First-principles data

When monoclinic AgAuF5 [C2/c, No. 15] is calculated with r²SCAN+rVV10, the energy above hull is 37 meV/atom, the cohesive energy is 2.87 eV/atom, the density is 7.15 g/cm³ and the formation energy with spin-orbit coupling is -1.253 eV/atom. When monoclinic Li3Y2NpS6 [C2/m, No. 12] is calculated with r²SCAN, the sizes of spin moments (with spin-orbit coupling, Np) is 3.47 μB. When AmTaO2N [Ama2] is calculated with r²SCAN, the nearest neighbours (Ta–N) is 1.97 Å, the nearest neighbours (Ta–O) is 2.01 Å and the nearest neighbours (Am–O) is 2.51 Å. When monoclinic LiCoP2O7 [P21, No. 4] is calculated with r²SCAN+U, the energy above hull is 6 meV/atom and the density is 3.13 g/cm³. We ran r²SCAN on monoclinic Pd6Pt2Bi [C2/m, No. 12] and found that its permittivity at 633 nm (ε1) is -12 and its permittivity at 633 nm (ε2) is 22. We ran r²SCAN+rVV10 on monoclinic Sn2O(C4O4)·H2O [C2/m, No. 12] and found that its electrons per atom (filled shells, Sn 5s) is 1.7, its band centre from the valence band top (filled shells, Sn 5s) is -4.19 eV, its electrons per atom (filled shells, Sn 5p) is 1.1, its band centre from the valence band top (filled shells, Sn 5p) is -3.70 eV, its electrons per atom (filled shells, H 1s) is 0.4 and its band centre from the valence band top (filled shells, H 1s) is -9.05 eV. When orthorhombic BaAg2SnS4 [I222, No. 23] is calculated with r²SCAN, the elastic constant (C44) is 14.6 GPa, the elastic constant (C55) is 16.7 GPa and the elastic constant (C66) is 18.8 GPa. We ran r²SCAN on tetragonal CeCoGa5 [P4/mmm, No. 123] and found that its mean Bader charge (Ce) is 1.21 e, its mean Bader charge (Co) is -0.54 e and its mean Bader charge (Ga) is -0.13 e.